## tetragonal Al3AuRu2 (space group #123)
GGA-PBEsol results
ρλ figure of merit for basal-plane transport: 12.52 10⁻¹⁶ Ω m²
out-of-plane (c-axis) ρλ product: 24.72 10⁻¹⁶ Ω m²
Voigt-Reuss-Hill Poisson ratio ν_VRH: 0.279
longitudinal sound velocity vl (polycrystalline): 5.818 km/s
isotropic aggregate VS: 3.223 km/s
θD from the mean sound velocity: 444.2 K

## tetragonal SnGaMg2 (space group #139), using the Mg2AlSn cell parameters
GGA-PBEsol results
ρλ figure of merit for basal-plane transport: 7.042 10⁻¹⁶ Ω m²
out-of-plane (c-axis) ρλ product: 9.267 10⁻¹⁶ Ω m²

## tetragonal Ir2Rh (space group #139)
r²SCAN results
ρλ figure of merit for basal-plane transport: 3.921 10⁻¹⁶ Ω m²
out-of-plane (c-axis) ρλ product: 4.823 10⁻¹⁶ Ω m²

## trigonal LaCa (space group #164)
GGA-PBEsol results
ρλ figure of merit for basal-plane transport: 19.34 10⁻¹⁶ Ω m²
out-of-plane (c-axis) ρλ product: 18.89 10⁻¹⁶ Ω m²